DFT results

## OsSi (Pm-3m), freestanding nanowire (growth direction [110], diameter 0.56 nm), 8 atoms per repeat, as Os4Si4
PBEsol on rescaled r²SCAN geometries results
remark: not checked against measurements
energy per atom relative to the bulk crystal at 0 K: 1.616 eV/atom
excess energy per unit nominal surface area at 0 K: 2.85 J/m²

## the reaction (CH3)3CNH2* → CH3C(CH2)(CH3)NH2* + H* on Ru(0001) precovered with 1.3 PhEt per nm², 1.59 nm² cell, PhEt: ethylbenzene
harmonic transition-state theory on optB88-vdW//rev-vdW-DF2 results
remark: the same calculation in rev-vdW-DF2 missed its lab check on clean surfaces' barriers; any barrier to entering the layer is left out; may be too fast, as any rise to the separated fragments isn't counted
log₁₀ of the reaction probability per gas-surface collision at 300 °C, without blocking by the layer: -0.2